[PBEsol+DMFT] Ti₂VBi (P4/mmm, no. 123): maximum PM-phase persistent d-shell moment = 0.337 μ_B, max. instantaneous d moment = 1.907 μ_B, quasiparticle mass renormalization = 1.290